Q: What does r²SCAN give for hexagonal ZrSe (#194)?
A: The DOS near E_F (about ±0.4 eV) is 0.373 states/eV per atom, the Hill-averaged shear modulus G_H is 71.79 GPa, the isotropic Young's modulus in the Voigt–Reuss–Hill (VRH) scheme is 180.5 GPa, the single-crystal elastic constant C11 is 171.0 GPa, the single-crystal elastic constant C12 is 93.81 GPa and the single-crystal elastic constant C13 is 87.83 GPa.

Task: estimate the SevenNet-l3i5 (machine-learned potential) result for tetragonal TaCu2Al (#99).
Answer: Hill-averaged shear modulus G_H 36.82 GPa, isotropic Young's modulus in the Voigt–Reuss–Hill (VRH) scheme 102.0 GPa, single-crystal elastic constant C11 174.4 GPa, single-crystal elastic constant C12 140.9 GPa, single-crystal elastic constant C13 137.8 GPa and single-crystal elastic constant C33 154.9 GPa

Q: What does r²SCAN give for orthorhombic Ti2In2AgAl3 (#47)?
A: The average bond length from In to its 12 closest atoms is 2.911 angstrom.

Q: What does HSE06 give for the (010) facet of monoclinic LaTaN2O (#11) (3.9-Å-thick slab)?
A: The mean nearest-neighbour (NN) spacing is 1.944 angstrom, the separation of the film's two opposite outermost atomic planes is 2.309 angstrom and the separation of the closest pair of atoms is 1.853 angstrom.

Q: What does PBEsol give for P substituting for Cu (site 2 of 2) in Cu2ZnGeTe4 (I-4) (1 in 8)?
A: The calculated ε(lowest unoccupied) − ε(highest occupied) is 0.000 eV.

Task: estimate the HLE17 result for tellurium at the iodine position (TeI) (site 3 of 3) in orthorhombic ordered TiBr0.5I2.5 (#38) (1 out of 20) (remark: doubtful: differences from other cells or methods may come from unequal k-meshes, smearings or other settings).
Answer: total spin moment per cell 7 μ_B and largest atomic spin magnetic moment 1.044 μ_B

Q: What does HSE06 give for cubic BaAuGe (#198)?
A: The DOS near E_F (about ±0.4 eV) is 0.398 states/eV per atom.

Q: What does SG4 give for the (100) facet of tetragonal ZrMo4 (#87) (3.6-Å-thick slab)?
A: The DOS near E_F (about ±0.2 eV) is 1.180 states/eV per atom.

Task: estimate the PBEsol result for the (10-10) surface of In2Sn7 (P-31m) (19.7 Å film).
Answer: mean nearest-neighbour (NN) spacing 3.164 angstrom, separation of the film's two opposite outermost atomic planes 17.77 angstrom and separation of the closest pair of atoms 3.061 angstrom

Task: estimate the r²SCAN result for cobalt at the gallium position (CoGa) (site 1 of 2) in hexagonal digallium trisulfide (#169) (1 out of 12).
Answer: total spin moment per cell 4 μ_B and largest atomic spin magnetic moment 2.492 μ_B

Task: estimate the HSE06 result for tetragonal AlPt13Pd2 (#123) (distant pair).
Answer: DOS near E_F (about ±0.4 eV) 0.943 states/eV per atom

Task: estimate the HSE06 result for rhenium at the cobalt position (ReCo) in hexagonal Co3Si (#194) (1 out of 18).
Answer: DOS near E_F (about ±0.4 eV) 0.481 states/eV per atom

Q: What does PET-MAD-S 1.6+D3(BJ) (machine-learned potential) give for monoclinic Cd4Zn4Te3S5 (#8)?
A: The V/N is 25.2 Å3/atom.

Task: estimate the N12 result for triclinic Zn4InGaMg2 (#2) (remark: doubtful: it includes the strain energy of another functional's geometry).
Answer: excess enthalpy over a mechanical mixture of C2/m Zn2GaMg and C2/m Zn2InMg 9.211 meV/atom

Q: What does PET-OMat-S (machine-learned potential) give for trigonal Ta2NbCN2 (#156)?
A: The minimum optical phonon frequency ω_min at the Γ point (imaginary modes negative) is 109.4 cm^-1.

Task: estimate the PET-OMat-S (machine-learned potential) result for the (100) facet of tetragonal LaNiRhSn2 (#129) (4.4-Å-thick slab).
Answer: specific surface energy 0.89 J/m²

Task: estimate the HISS result for the (10-10) surface of Sc2S3 (R-3c) (5.5 Å film).
Answer: IP 7.81 eV

Task: estimate the r²SCAN+SOC result for the (010) facet of monoclinic Zr2Ti3Si4 (#14) (6.8-Å-thick slab) (remark: doubtful: it includes the strain energy of another functional's geometry).
Answer: specific surface energy 2.47 J/m²

Task: estimate the PBEsol result for a neutral nickel monovacancy (VNi) in monoclinic Fe7Pt3Ni2 (#10) (24-atom cell, chemical potentials of the pure elements).
Answer: ΔE_f 2.14 eV

Q: What does r²SCAN+D4 give for a neutral phosphorus monovacancy (VP) (site 1 of 2) in triclinic P2S7 (#2) (36-atom supercell)?
A: The total spin moment per cell is 1 μ_B and the largest atomic spin magnetic moment is 0.347 μ_B.

Q: What does mBEEF give for Sn5SiGe4 (Cm)?
A: The DOS near E_F (about ±0.4 eV) is 0.069 states/eV per atom.

Q: What does HSE06 give for selenium at the fluorine position (SeF) (2-fold site) in a sheet of PtOF2 (1 out of 16) (remark: doubtful)?
A: The electron affinity (EA) is 6.82 eV.

Task: estimate the r²SCAN result for tetragonal Sc2RuPd (#123).
Answer: DOS near E_F (about ±0.2 eV) 0.275 states/eV per atom and Fermi velocity averaged over the Fermi surface 5.478 10⁵ m/s

Q: What does PBEsol give for the (010) facet of orthorhombic HfZr2Rh2NiAl3 (#38) (12.1-Å-thick slab)?
A: The DOS near E_F (about ±0.2 eV) is 0.768 states/eV per atom.

Task: estimate the HSE06 result for tin at the titanium position (SnTi) (5-fold site) in orthorhombic Ti4N3 (#65) (1 out of 16).
Answer: substitution energy 6.31 eV

Q: What does r²SCAN give for the (010) facet of orthorhombic Mn2ZrWO8 (#65) (3.5-Å-thick slab) (remark: not the ground state)?
A: The electron affinity (EA) is 6.01 eV.

Q: What does HSE06 give for YSc2Al3N6 (P-3m1)?
A: The calculated maximum gap around the Fermi energy is 0.951 eV and the calculated ε(lowest unoccupied) − ε(highest occupied) is 0.951 eV.

Measurements on Ti3AlC2 (P63/mmc) find a = 3.07, c = 18.58 Å (polycrystal).
Task: estimate the r²SCAN result for Ti3AlC2 (P63/mmc).
Answer: a 3.069 angstrom and unit cell dimension c 18.64 angstrom

Q: What does PBEsol give for a (110) film of indium monophosphide (thickness of about 10 Å, with substitution of the outermost P by Sb)?
A: The IP is 4.28 eV.

Task: estimate the r²SCAN result for the (0001) facet of trigonal Co2Pt3Ni (#164) (12.9-Å-thick slab) (remark: doubtful).
Answer: DOS spin polarization near E_F -60.39 %

Q: What does rSCAN give for the (010) facet of orthorhombic Ga2Al3P4As (#44) (5.8-Å-thick slab) (remark: doubtful: it includes the strain energy of another functional's geometry)?
A: The specific surface energy is 1.00 J/m².

Task: estimate the HSE06 result for a neutral zirconium-on-magnesium antisite (ZrMg) in cubic MgZrRhNi (#216) (32-atom cell, chemical potentials of the pure elements) (remark: doubtful: it includes the strain energy of another functional's geometry).
Answer: ΔE_f -0.11 eV